monoclinic C2N4Nb4TaV (Cm, no. 8), +2% axial strain in the [100] direction by DFT-r2SCAN -> density of states within about 0.4 eV of the Fermi energy 0.477 states/eV per atom, E_strain 5.755 meV/atom, uniaxial stress (tension positive) 8.672 GPa